DFT results

SevenNet-l3i5 (machine-learned potential) run on trigonal Cd2SSe (P3m1, no. 156), Ga_Cd (next to 1 S and 3 Se), 1 out of 18 finished: ΔE_sub = -0.17 eV
DFT (PBEsol) run on Mg2MoN2Cl (P-6m2), Bi substituting for Mo, 1 in 4 finished: ΔE_sub = 2.34 eV